Computed values

YMg3N3 (R-3m) was studied in r2SCAN, where its net moment equals 0.00 μB per atom.
Within r2SCAN+rVV10, vanadium ditelluride (VTe2) (Pnnm) is found to have a net moment of 0.00 μB per atom.
SnIrS4 (P2/m) was studied in r2SCAN+rVV10, where its net moment equals 0.00 μB per atom.
YGa3O6 (P63/mmc) was studied in r2SCAN, where its net moment equals 0.00 μB per atom.
BaSr5As3 (C2/c) was studied in r2SCAN, where its net moment equals 0.00 μB per atom.
AgTaSb2Te6 (Cm) was studied in r2SCAN+rVV10, where its net moment equals 0.00 μB per atom.
CsSr4YAs4 (P63/mmc) was studied in r2SCAN, where its net moment equals 0.00 μB per atom.
Within r2SCAN+rVV10, Ag3RuCl6 (P21/c) is found to have a net moment of 0.00 μB per atom.
Within r2SCAN+rVV10, Ir2VO7 (P21/c) (remark: the magnetic order is undecided) is found to have a net moment of 0.04 μB per atom.
Within r2SCAN+rVV10, In2SnSe (R3m) is found to have a net moment of 0.00 μB per atom.
Within r2SCAN+U, SrLa2CoO6 (P21/c) (remark: the magnetic order is undecided) is found to have a net moment of 0.10 μB per atom.
TiIrF5 (P-1) was studied in r2SCAN+U+rVV10, where its net moment equals 0.00 μB per atom.
GdBi3O6 (R-3m) was studied in r2SCAN+rVV10, where its net moment equals 0.00 μB per atom.
Within r2SCAN+rVV10, BiRuO5 (P-1) is found to have a net moment of 0.00 μB per atom.
Within r2SCAN, Mn2RhIr (Cmmm) is found to have a net moment of 0.00 μB per atom.
VMo2Cr (R-3m) was studied in r2SCAN, where its net moment equals 0.00 μB per atom.
LuMn4Si2 (P42/mnm) was studied in r2SCAN, where its net moment equals 0.00 μB per atom.
Within r2SCAN, cubic nickel diphosphide is found to have a net moment of 0.00 μB per atom.
Within r2SCAN+U, Ti2WO6 (Pbcn) is found to have a net moment of 0.00 μB per atom.
Within r2SCAN, La2Zn2BN3 (Imm2) is found to have a net moment of 0.00 μB per atom.
Zr2IrPtGeSb (Pmm2) was studied in r2SCAN, where its net moment equals 0.00 μB per atom.
GaRuO4 (P21212) was studied in HSE06, where its net moment equals 0.00 μB per atom.
yttrium monophosphide (YP) (P-6m2) was studied in r2SCAN+rVV10, where its net moment equals 0.00 μB per atom.
Mn3RuGaSb5 (P3m1) was studied in r2SCAN+rVV10 (remark: the magnetic order is undecided), where its net moment equals 1.11 μB per atom.
Within r2SCAN, GdScV2Ge2 (I4mm) (remark: the magnetic order is undecided) is found to have a net moment of 1.22 μB per atom.
Ni3Ga2Sb4 (C2/m) was studied in r2SCAN+rVV10, where its net moment equals 0.00 μB per atom.
Within r2SCAN+D4, Li2CdGe (P63/mmc) is found to have a net moment of 0.00 μB per atom.
Within r2SCAN, Hf5MnSb2 (I4/mcm) (remark: the magnetic order is undecided) is found to have a net moment of 0.23 μB per atom.
Within r2SCAN, Ca3WInAs5 (P63/m) is found to have a net moment of 0.00 μB per atom.
Within r2SCAN+rVV10, stannite Cu2HgSiTe4 is found to have a net moment of 0.00 μB per atom.
Within r2SCAN, KSiB3 (R-3m) is found to have a net moment of 0.00 μB per atom.
Within r2SCAN, TaW2N5 (C2/m) is found to have a net moment of 0.00 μB per atom.